Simulation summary

Crystal  Space group  System  Functional  Remark  Seebeck coefficient at 900 K (doping 1e+18 per cm³) [μV/K]  Seebeck coefficient at 900 K (doping 1e+19 per cm³) [μV/K]  Seebeck coefficient at 900 K (doping 1e+20 per cm³) [μV/K]  Seebeck coefficient at 900 K (doping 1e+21 per cm³) [μV/K]
Na5P3O10  #15  p-type conduction  HSE06 + spin-orbit coupling  The holes are so heavy that they may hop rather than move in bands, which the calculation assumes  849  650  452  250